Computed values

interface between Re(0001) and MgF2(100) / r²SCAN+rVV10 with HSE06 band edges / electron barrier: 2.88 eV
trigonal SnSe2(0001)/tetragonal TlInSe2(110) stack / r²SCAN+rVV10 with HSE06 band edges / valence offset (film less substrate): -1.09 eV / conduction offset (film less substrate): -0.771 eV
cubic BeTe(110)/cubic CdS(110) stack / r²SCAN+rVV10 with HSE06 band edges / valence offset (film less substrate): 1.22 eV / conduction offset (film less substrate): 1.50 eV
orthorhombic GeS(100) with a cubic Al(100) overlayer / r²SCAN+rVV10 / shortest distance across: 2.80 Å / interface dipole: 0.136 eV